Calculated properties

[DFT-PBEsol] ScHf2Pt9 (P4/mmm), Zr substituting for Hf, 1 in 8 (remark: doubtful): density of electronic states g(E) within roughly 0.4 eV on either side of the Fermi level = 0.370 states/eV per atom
[DFT-HSE06] NiPd5Sn8 (#1): density of electronic states g(E) within roughly 0.4 eV on either side of the Fermi level = 0.323 states/eV per atom
[DFT-PBEsol] Mg5Zr4 (#139), (100) surface plane, t_film = 9.8 Å (remark: doubtful): density of electronic states g(E) within roughly 0.2 eV on either side of the Fermi level = 0.753 states/eV per atom
[DFT-r2SCAN] Ca6GaAu7 (P1), far pair: minimum distance between the two gallium atoms = 4.868 Å
[DFT-PBEsol] TiCuAgF8 (#156) (remark: doubtful): mean atomic volume = 12.8 Å³ per atom
[r²SCAN+D3(BJ)-ATM] silver tetrachloroaurate, two-dimensional structure: IP = 7.05 eV
[HISS] A15 V3Au, gold-site titanium (Ti_{Au}), site fraction 1/8: density of electronic states g(E) within roughly 0.4 eV on either side of the Fermi level = 0.535 states/eV per atom
[DFT-PBEsol] CaPtGe (#14), germanium-site aluminum (Al_{Ge}), 12.5% Al-doped (remark: doubtful: the average over energy may be far from the value at the Fermi level itself, and can even change the other way): density of electronic states g(E) within roughly 0.4 eV on either side of the Fermi level = 0.317 states/eV per atom